Computed values

reaction of RhCl(CO)$_{2}$ with SiH$_{4}$ to form Rh(SiH$_{3}$)(CO)$_{2}$ and HCl in the gas phase / transition-state theory with Eckart tunneling on ωB97M-V//ωB97X-D3(BJ) (remark: not checked against measurements) / log10 of the rate constant in cm³ molecule⁻¹ s⁻¹ (100 °C, high-pressure limit): -15.1 / log10 of the rate constant in cm³ molecule⁻¹ s⁻¹ (200 °C, high-pressure limit): -14.6 / log10 of the rate constant in cm³ molecule⁻¹ s⁻¹ (300 °C, high-pressure limit): -14.3 / log10 of the rate constant in cm³ molecule⁻¹ s⁻¹ (400 °C, high-pressure limit): -14.0
MoOF$_{4}$ + BH$_{3}$ → MoH(BH$_{2}$O)F$_{4}$ (addition, gas phase) / transition-state theory with Eckart tunneling on PW6B95-D3(BJ)//ωB97X-D3(BJ) (remark: not checked against measurements; may be far slower at low pressure) / log10 of the rate constant in cm³ molecule⁻¹ s⁻¹ (100 °C, high-pressure limit): -16.2 / log10 of the rate constant in cm³ molecule⁻¹ s⁻¹ (200 °C, high-pressure limit): -15.5 / log10 of the rate constant in cm³ molecule⁻¹ s⁻¹ (300 °C, high-pressure limit): -15.0 / log10 of the rate constant in cm³ molecule⁻¹ s⁻¹ (400 °C, high-pressure limit): -14.7
gas-phase reaction HN(CH3)2 + cyclo[OSiH2OSiH2OSiH2] → CH3N(CH3)SiH2OSiH2OSiH2OH, second reactant: a molecular model of a siloxane ring of three Si; surface modeled: silica / transition-state theory with Eckart tunneling on ωB97M-V//ωB97X-D3(BJ) (remark: not checked against measurements) / log10 of the rate constant in cm³ molecule⁻¹ s⁻¹ (100 °C, high-pressure limit): -26.3 / log10 of the rate constant in cm³ molecule⁻¹ s⁻¹ (200 °C, high-pressure limit): -23.8 / log10 of the rate constant in cm³ molecule⁻¹ s⁻¹ (300 °C, high-pressure limit): -22.1 / log10 of the rate constant in cm³ molecule⁻¹ s⁻¹ (400 °C, high-pressure limit): -20.9
reaction of InCl$_{3}$ with SiHCl$_{3}$ to form In(SiCl$_{3}$)Cl$_{2}$ and HCl in the gas phase / transition-state theory with Eckart tunneling on PBE0-D3(BJ)//ωB97X-D3(BJ) (remark: not checked against measurements) / log10 of the rate constant in cm³ molecule⁻¹ s⁻¹ (100 °C, high-pressure limit): -32.1 / log10 of the rate constant in cm³ molecule⁻¹ s⁻¹ (200 °C, high-pressure limit): -28.4 / log10 of the rate constant in cm³ molecule⁻¹ s⁻¹ (300 °C, high-pressure limit): -26.0 / log10 of the rate constant in cm³ molecule⁻¹ s⁻¹ (400 °C, high-pressure limit): -24.3
gas-phase reaction Hf(MeCp)2(CH3)2 + cyclo[OSiH2OSiH2] → Hf(OSiH2OSiH2CH3)(MeCp)2(CH3), second reactant: a molecular model of a siloxane ring of two Si; surface modeled: silica / transition-state theory with Eckart tunneling on r2SCAN-D4//ωB97X-D3(BJ) (remark: not checked against measurements; overstated, as the saddle lies below the reactants) / log10 of the rate constant in cm³ molecule⁻¹ s⁻¹ (100 °C, high-pressure limit): -18.3 / log10 of the rate constant in cm³ molecule⁻¹ s⁻¹ (200 °C, high-pressure limit): -18.0 / log10 of the rate constant in cm³ molecule⁻¹ s⁻¹ (300 °C, high-pressure limit): -17.7 / log10 of the rate constant in cm³ molecule⁻¹ s⁻¹ (400 °C, high-pressure limit): -17.5
RuOF$_{4}$ + H$_{2}$O → Ru(OH)$_{2}$F$_{4}$ (addition, gas phase) / transition-state theory with Eckart tunneling on PW6B95-D3(BJ)//ωB97X-D3(BJ) (remark: not checked against measurements; spin-contaminated; needs a change of spin, so may be far slower; may be far slower at low pressure) / log10 of the rate constant in cm³ molecule⁻¹ s⁻¹ (100 °C, triplet path, high-pressure limit): -28.1 / log10 of the rate constant in cm³ molecule⁻¹ s⁻¹ (200 °C, triplet path, high-pressure limit): -24.8 / log10 of the rate constant in cm³ molecule⁻¹ s⁻¹ (300 °C, triplet path, high-pressure limit): -22.5 / log10 of the rate constant in cm³ molecule⁻¹ s⁻¹ (400 °C, triplet path, high-pressure limit): -20.9
the gas-phase protolysis CoCp(CO)2 + HI → CoI(CO)2 + CpH / transition-state theory with Eckart tunneling on r2SCAN-D4//ωB97X-D3(BJ) (remark: the same calculation in ωB97M-V missed its lab check on rates; needs a change of spin, so may be far slower) / log10 of the rate constant in cm³ molecule⁻¹ s⁻¹ (100 °C, triplet path, high-pressure limit): -25.1 / log10 of the rate constant in cm³ molecule⁻¹ s⁻¹ (200 °C, triplet path, high-pressure limit): -22.4 / log10 of the rate constant in cm³ molecule⁻¹ s⁻¹ (300 °C, triplet path, high-pressure limit): -20.6 / log10 of the rate constant in cm³ molecule⁻¹ s⁻¹ (400 °C, triplet path, high-pressure limit): -19.3
gas-phase abstraction Al(CH3CH(CH3)O)(CH3)2 + CH3 → Al(CH3C(CH3)O)(CH3)2 + CH4 / transition-state theory with Eckart tunneling on ωB97M-V//ωB97X-D3(BJ) / log10 of the rate constant in cm³ molecule⁻¹ s⁻¹ (100 °C, high-pressure limit): -17.4 / log10 of the rate constant in cm³ molecule⁻¹ s⁻¹ (200 °C, high-pressure limit): -16.6 / log10 of the rate constant in cm³ molecule⁻¹ s⁻¹ (300 °C, high-pressure limit): -16.0 / log10 of the rate constant in cm³ molecule⁻¹ s⁻¹ (400 °C, high-pressure limit): -15.5
gas-phase reaction HfCl4 + Si(OH)(OSiH3)3 → Hf(OSi(OSiH3)3)Cl3 + HCl, second reactant: a molecular model of a lone silanol; surface modeled: silica / transition-state theory with Eckart tunneling on PBE0-D3(BJ)//ωB97X-D3(BJ) (remark: not checked against measurements; another of the model's groups binds in the highest saddle, which may lie too low; overstated, as the saddle lies below the reactants) / log10 of the rate constant in cm³ molecule⁻¹ s⁻¹ (100 °C, high-pressure limit): -14.3 / log10 of the rate constant in cm³ molecule⁻¹ s⁻¹ (200 °C, high-pressure limit): -14.9 / log10 of the rate constant in cm³ molecule⁻¹ s⁻¹ (300 °C, high-pressure limit): -15.2 / log10 of the rate constant in cm³ molecule⁻¹ s⁻¹ (400 °C, high-pressure limit): -15.4
gas-phase oxidative-addition pathway from IrCl(CO)2 + HCl to IrHCl2(CO)2 / transition-state theory with Eckart tunneling on CCSD(T)//ωB97X-D3(BJ) (remark: the same calculation in ωB97M-V missed its lab check on rates; overstated, as the saddle lies below the reactants; may be far slower at low pressure; its basis overbinds saddles with such heavy atoms, so the barrier is probably too low) / log10 of the rate constant in cm³ molecule⁻¹ s⁻¹ (100 °C, high-pressure limit): -11.0 / log10 of the rate constant in cm³ molecule⁻¹ s⁻¹ (200 °C, high-pressure limit): -11.5 / log10 of the rate constant in cm³ molecule⁻¹ s⁻¹ (300 °C, high-pressure limit): -11.8 / log10 of the rate constant in cm³ molecule⁻¹ s⁻¹ (400 °C, high-pressure limit): -11.9
SiH$_{3}$ + HCl abstraction channel of the gas-phase H + SiH$_{3}$Cl reaction / transition-state theory with Eckart tunneling on PBE0-D3(BJ)//ωB97X-D3(BJ) (remark: a lower saddle may exist) / log10 of the rate constant in cm³ molecule⁻¹ s⁻¹ (100 °C, high-pressure limit): -19.4 / log10 of the rate constant in cm³ molecule⁻¹ s⁻¹ (200 °C, high-pressure limit): -17.5 / log10 of the rate constant in cm³ molecule⁻¹ s⁻¹ (300 °C, high-pressure limit): -16.2 / log10 of the rate constant in cm³ molecule⁻¹ s⁻¹ (400 °C, high-pressure limit): -15.2
gas-phase reaction HfCp2Cl2 + Si(OH)2(OSiH3)2 → Hf(OSi(OH)(OSiH3)2)Cp2Cl + HCl, second reactant: a molecular model of a geminal silanol; surface modeled: silica / transition-state theory with Eckart tunneling on ωB97M-V//ωB97X-D3(BJ) (remark: not checked against measurements; overstated, as the saddle lies below the reactants) / log10 of the rate constant in cm³ molecule⁻¹ s⁻¹ (100 °C, high-pressure limit): -16.6 / log10 of the rate constant in cm³ molecule⁻¹ s⁻¹ (200 °C, high-pressure limit): -17.0 / log10 of the rate constant in cm³ molecule⁻¹ s⁻¹ (300 °C, high-pressure limit): -17.1 / log10 of the rate constant in cm³ molecule⁻¹ s⁻¹ (400 °C, high-pressure limit): -17.3
gas-phase oxidative-addition pathway from RhCl(PF3) + CH3CH2I to Rh(C2H5)ClI(PF3) / transition-state theory with Eckart tunneling on CCSD(T)//ωB97X-D3(BJ) (remark: the same calculation in ωB97M-V missed its lab check on rates; needs a change of spin, so may be far slower; overstated, as the saddle lies below the reactants; may be far slower at low pressure; backside and radical paths weren't searched; its basis overbinds saddles with such heavy atoms, so the barrier is probably too low) / log10 of the rate constant in cm³ molecule⁻¹ s⁻¹ (100 °C, singlet path, high-pressure limit): -9.6 / log10 of the rate constant in cm³ molecule⁻¹ s⁻¹ (200 °C, singlet path, high-pressure limit): -9.6 / log10 of the rate constant in cm³ molecule⁻¹ s⁻¹ (300 °C, singlet path, high-pressure limit): -9.7 / log10 of the rate constant in cm³ molecule⁻¹ s⁻¹ (400 °C, singlet path, high-pressure limit): -10.2
reaction of ZnCl$_{2}$ with SiHCl$_{3}$ to form Zn(SiCl$_{3}$)Cl and HCl in the gas phase / transition-state theory with Eckart tunneling on PBE0-D3(BJ)//ωB97X-D3(BJ) (remark: not checked against measurements) / log10 of the rate constant in cm³ molecule⁻¹ s⁻¹ (100 °C, high-pressure limit): -36.9 / log10 of the rate constant in cm³ molecule⁻¹ s⁻¹ (200 °C, high-pressure limit): -31.8 / log10 of the rate constant in cm³ molecule⁻¹ s⁻¹ (300 °C, high-pressure limit): -28.5 / log10 of the rate constant in cm³ molecule⁻¹ s⁻¹ (400 °C, high-pressure limit): -26.1
vapor-phase SiH$_{2}$ insertion into a bond of HfF$_{4}$ producing Hf(SiH$_{2}$F)F$_{3}$ / transition-state theory with Eckart tunneling on CCSD(T)//ωB97X-D3(BJ) (remark: the same calculation in ωB97M-V missed its lab check on rates; in ωB97M-V at 300 °C it's limited by collisions, so only an upper bound; overstated, as the saddle lies below the reactants; may be far slower at low pressure; its basis overbinds saddles with such heavy atoms, so the barrier is probably too low) / log10 of the rate constant in cm³ molecule⁻¹ s⁻¹ (100 °C, high-pressure limit): -9.4 / log10 of the rate constant in cm³ molecule⁻¹ s⁻¹ (200 °C, high-pressure limit): -9.3 / log10 of the rate constant in cm³ molecule⁻¹ s⁻¹ (300 °C, high-pressure limit): -9.3 / log10 of the rate constant in cm³ molecule⁻¹ s⁻¹ (400 °C, high-pressure limit): -9.2
gas-phase formation of SiHF$_{3}$ and Al(CH$_{3}$)$_{2}$F from SiF$_{4}$ and AlH(CH$_{3}$)$_{2}$ via ligand exchange / transition-state theory with Eckart tunneling on ωB97M-V//ωB97X-D3(BJ) (remark: not checked against measurements; overstated, as the saddle lies below the reactants) / log10 of the rate constant in cm³ molecule⁻¹ s⁻¹ (100 °C, high-pressure limit): -12.3 / log10 of the rate constant in cm³ molecule⁻¹ s⁻¹ (200 °C, high-pressure limit): -12.8 / log10 of the rate constant in cm³ molecule⁻¹ s⁻¹ (300 °C, high-pressure limit): -13.1 / log10 of the rate constant in cm³ molecule⁻¹ s⁻¹ (400 °C, high-pressure limit): -13.2
gas-phase formation of SiH(CH$_{3}$)$_{3}$ and CH$_{3}$SiH$_{2}$SiH$_{3}$ from Si(CH$_{3}$)$_{4}$ and Si$_{2}$H$_{6}$ via ligand exchange / transition-state theory with Eckart tunneling on CCSD(T)//ωB97X-D3(BJ) (remark: not checked against measurements) / log10 of the rate constant in cm³ molecule⁻¹ s⁻¹ (100 °C, high-pressure limit): -56.8 / log10 of the rate constant in cm³ molecule⁻¹ s⁻¹ (200 °C, high-pressure limit): -47.9 / log10 of the rate constant in cm³ molecule⁻¹ s⁻¹ (300 °C, high-pressure limit): -42.0 / log10 of the rate constant in cm³ molecule⁻¹ s⁻¹ (400 °C, high-pressure limit): -37.9
the gas-phase reaction Si(CH3)3(N(CH3)2) + cyclo[NHSiH2NHSiH2] → Si(CH3)3(cyclo[NSiH2NHSiH2]) + HN(CH3)2, second reactant: a molecular model of a silazane ring of two Si; surface modeled: silicon nitride / transition-state theory with Eckart tunneling on ωB97M-V//ωB97X-D3(BJ) (remark: not checked against measurements; a structure keeps a stray imaginary mode) / log10 of the rate constant in cm³ molecule⁻¹ s⁻¹ (100 °C, high-pressure limit): -31.5 / log10 of the rate constant in cm³ molecule⁻¹ s⁻¹ (200 °C, high-pressure limit): -28.2 / log10 of the rate constant in cm³ molecule⁻¹ s⁻¹ (300 °C, high-pressure limit): -26.1 / log10 of the rate constant in cm³ molecule⁻¹ s⁻¹ (400 °C, high-pressure limit): -24.6
MoO$_{2}$Br$_{2}$ + N$_{2}$H$_{4}$ → MoO(NH$_{2}$NH)(OH)Br$_{2}$ (addition, gas phase) / transition-state theory with Eckart tunneling on r2SCAN-D4//ωB97X-D3(BJ) (remark: not checked against measurements; may be far slower at low pressure) / log10 of the rate constant in cm³ molecule⁻¹ s⁻¹ (100 °C, high-pressure limit): -20.5 / log10 of the rate constant in cm³ molecule⁻¹ s⁻¹ (200 °C, high-pressure limit): -19.5 / log10 of the rate constant in cm³ molecule⁻¹ s⁻¹ (300 °C, high-pressure limit): -18.7 / log10 of the rate constant in cm³ molecule⁻¹ s⁻¹ (400 °C, high-pressure limit): -18.1
gas-phase abstraction Ru(EtCp)2 + H → Ru(cyclo[C(CH2CH2)CHCHCHCH])(EtCp) + H2 / transition-state theory with Eckart tunneling on PBE0-D3(BJ)//ωB97X-D3(BJ) (remark: not checked against measurements) / log10 of the rate constant in cm³ molecule⁻¹ s⁻¹ (100 °C, high-pressure limit): -14.1 / log10 of the rate constant in cm³ molecule⁻¹ s⁻¹ (200 °C, high-pressure limit): -13.5 / log10 of the rate constant in cm³ molecule⁻¹ s⁻¹ (300 °C, high-pressure limit): -12.9 / log10 of the rate constant in cm³ molecule⁻¹ s⁻¹ (400 °C, high-pressure limit): -12.6
gas-phase protolysis MoO2Br2 + CH3CH(CH3)OH → MoO2(CH3CH(CH3)O)Br + HBr / transition-state theory with Eckart tunneling on r2SCAN-D4//ωB97X-D3(BJ) (remark: the same calculation in ωB97M-V missed its lab check on rates) / log10 of the rate constant in cm³ molecule⁻¹ s⁻¹ (100 °C, high-pressure limit): -17.3 / log10 of the rate constant in cm³ molecule⁻¹ s⁻¹ (200 °C, high-pressure limit): -16.9 / log10 of the rate constant in cm³ molecule⁻¹ s⁻¹ (300 °C, high-pressure limit): -16.7 / log10 of the rate constant in cm³ molecule⁻¹ s⁻¹ (400 °C, high-pressure limit): -16.5
gas-phase ligand exchange Pt(MeCp)(CH3)3 + BH3 → PtH(MeCp)(CH3)2 + BH2CH3 / transition-state theory with Eckart tunneling on PBE0-D3(BJ)//ωB97X-D3(BJ) (remark: not checked against measurements) / log10 of the rate constant in cm³ molecule⁻¹ s⁻¹ (100 °C, high-pressure limit): -21.3 / log10 of the rate constant in cm³ molecule⁻¹ s⁻¹ (200 °C, high-pressure limit): -19.8 / log10 of the rate constant in cm³ molecule⁻¹ s⁻¹ (300 °C, high-pressure limit): -18.7 / log10 of the rate constant in cm³ molecule⁻¹ s⁻¹ (400 °C, high-pressure limit): -18.0
the gas-phase reaction Si(CH3)2(N(CH3)2)2 + Si(CH3)(OSiH3)3 → Si(CH3)3(N(CH3)2) + Si(OSiH3)3(N(CH3)2), second reactant: a molecular model of a methyl; surface modeled: a low-k organosilicate / transition-state theory with Eckart tunneling on r2SCAN-D4//ωB97X-D3(BJ) (remark: not checked against measurements) / log10 of the rate constant in cm³ molecule⁻¹ s⁻¹ (100 °C, high-pressure limit): -52.0 / log10 of the rate constant in cm³ molecule⁻¹ s⁻¹ (200 °C, high-pressure limit): -44.9 / log10 of the rate constant in cm³ molecule⁻¹ s⁻¹ (300 °C, high-pressure limit): -40.3 / log10 of the rate constant in cm³ molecule⁻¹ s⁻¹ (400 °C, high-pressure limit): -37.0
protonolysis reaction SiH$_{2}$Cl$_{2}$(g) + HCOOH(g) → SiH$_{2}$ClOCHO(g) + HCl(g) / transition-state theory with Eckart tunneling on ωB97M-V//ωB97X-D3(BJ) (remark: this method missed its lab check on rates) / log10 of the rate constant in cm³ molecule⁻¹ s⁻¹ (100 °C, high-pressure limit): -23.9 / log10 of the rate constant in cm³ molecule⁻¹ s⁻¹ (200 °C, high-pressure limit): -22.0 / log10 of the rate constant in cm³ molecule⁻¹ s⁻¹ (300 °C, high-pressure limit): -20.7 / log10 of the rate constant in cm³ molecule⁻¹ s⁻¹ (400 °C, high-pressure limit): -19.7